DFT results

According to r2SCAN with HSE06 band edges, a platinum silicide contact to silicon(110), with segregated Ag (remark: this method failed its lab check) has an electron injection barrier of 0.70 eV and a hole injection barrier of 0.42 eV.
According to r2SCAN+rVV10 with HSE06 band edges, P4/mbm Nb3B2(100) on I-42d ZnSnSb2(100) (remark: this method failed a lab check: a barrier's change between two metals on one substrate) has an electron injection barrier of 0.43 eV and a hole injection barrier of -0.06 eV.